Calculated properties

AlMo₂N₄W in P3m1 | HSE06 | D(E) averaged from about 0.2 eV below to about 0.2 eV above EF: 0.444 states/eV per atom